Formula	Case	Functional	Shortest Ge–N bond length (central atom to ligand) [Å]	Longest Ge–N distance from the central atom to a ligand [Å]	Ge–O interatomic distance [Å]	N-Ge-N bond angle [deg]	Smallest N–Ge–O bond angle [deg]	max. bond angle N-Ge-O [deg]
gaseous Ge(NH2)(dmamp)	name: amido(1-dimethylamino-2-methyl-2-propoxo)germanium	ωB97X-D3(BJ)	1.854	2.298	1.849	97	81	93